Computed values

an isolated pair of neutral C and Y atoms, lowest electronic state found, positive if the Y end is positive | scalar-relativistic r2SCAN | μ at 0.9 Å separation: 0.11 D | μ at 1 Å separation: 2.74 D | μ at 1.1 Å separation: 2.60 D | μ at 1.2 Å separation: 4.02 D | μ at 1.3 Å separation: 4.79 D | μ at 1.4 Å separation: 5.24 D
parallel bilayer of H-WTe2 on H-MoTe2 sliding from AbA BcB to AbA CaC stacking, sites labeled bottom to top, uppercase for anions and lowercase for cations, strained to the same lattice parameter | HSE06-D3(BJ) on r2SCAN+rVV10 geometries (remark: not checked against measurements) | change in the electrostatic potential discontinuity, top-side minus bottom-side vacuum: 100.4 mV | half the magnitude of the change in 2D out-of-plane polarization on switching: 0.444 pC/m
HfSi (space group Pnma), Hf on Si's site | LAK + defect scattering theory (remark: not checked against measurements; only the initial slope, as a whole at.% may add far less; spin-orbit coupling would change it) | direction-averaged residual resistivity per atomic percent in the dilute limit: 166 μΩ cm per at.%
gas-phase dissociation RuCpEt → RuEt + Cp | r2SCAN-D4//ωB97X-D3(BJ) (remark: not checked against measurements; a species has a lower, rearranged form) | BDE at 0 K: 4.10 eV
gaseous Co(SiH3)(CO)3, name: tricarbonyl(silyl)cobalt | binary-encounter-Bethe (BEB) theory on Hartree-Fock orbitals with an ωB97M-V threshold (remark: not checked against measurements; its ionization threshold is unsure; Hartree-Fock's electronic state may differ from DFT's) | electron-impact total ionization cross section (TICS) at 8 eV: 0.0151 Å² | electron-impact total ionization cross section (TICS) at 10 eV: 0.414 Å² | electron-impact total ionization cross section (TICS) at 12 eV: 0.870 Å² | electron-impact total ionization cross section (TICS) at 15 eV: 1.73 Å² | electron-impact total ionization cross section (TICS) at 20 eV: 3.67 Å² | electron-impact total ionization cross section (TICS) at 30 eV: 7.95 Å²
dititanium nitride (space group P42/mnm), F_i migration, slowest diffusion direction, parallel to the (001) plane | r2SCAN+rVV10 + harmonic transition-state theory on rescaled r2SCAN geometries and vibrations (remark: not checked against measurements) | log₁₀ D (D in m²/s) at 100 °C: -38.2 | log₁₀ D (D in m²/s) at 400 °C: -24.5 | log₁₀ D (D in m²/s) at 800 °C: -18.1 | effective activation energy of diffusivity, −kB d(ln D)/d(1/T), at 400 °C: 2.29 eV | log10 of the diffusion pre-exponential factor D0 (m²/s) at 400 °C: -7.4
scandium monogermanide (space group Cmcm) | TASK (remark: not checked against measurements) | spin-summed Fermi surface area: 19.0 Å⁻² | average Fermi velocity: 5.53 ×10⁵ m/s | g(EF), electronic density of states per atom at the Fermi level: 0.444 states/(eV atom)
tetragonal (P42/nmc) ZrO2 with Y on 6.25% of the cation sites and compensating vacancies on 1.56% of the O sites, clamped to the polar phase's (001) plane at +2% biaxial strain, in its own lowest orientation, one quasi-random Zr30Y2O63 cell | PBEsol (remark: not checked against measurements; the tetragonal cell is distorted, and is tetragonal only on average) | minimum pseudocubic lattice parameter: 5.093 Å | bpc (apc ≤ bpc ≤ cpc): 5.167 Å | longest pseudocubic lattice constant: 5.371 Å
cubic scandia, P interstitial (P_i), at the chemical-potential limit giving the lowest formation energy, Δμ(P) = 0 eV (elemental reference) | r2SCAN with HSE06 band edges (remark: a lower state may be missing; the guest may have taken a host atom's site; not checked against measurements) | defect formation energy of the -3 charge state for EF at the valence band edge: 18.48 eV
hafnia (space group P21/c), shear along [001] on (110) with the remaining stresses relaxed, baddeleyite cell with a < b < c and β = 100° | r²SCAN | E_strain at shear strain γ = 13.6%: 58.1 meV/atom
methylated amorphous SiO2 (a model of SiOCH), with 2.8 Si-CH3 and 1.4 OH per nm², pyridine adsorbed, 1.45 nm² cell | ωB97M-V//r2SCAN+rVV10 (remark: not checked against measurements; one patch of a glass that a learned potential made; the slab may have a lower form) | ΔE_ads for the molecularly adsorbed state (negative = stable): -0.82 eV
a 6-atom Co cluster on monolayer WSe2, lowest heaped or upright form | r2SCAN+rVV10 | shortest Co-Co distance in the cluster: 2.27 Å | minimum distance to surface Se atoms: 2.26 Å | net Bader charge of the cluster: 0.67 e | μ_spin(cluster), Hirshfeld: 10.3 Bohr magnetons | binding energy of the cluster to the surface, relative to the free cluster in the same frozen geometry (positive if bound): 3.26 eV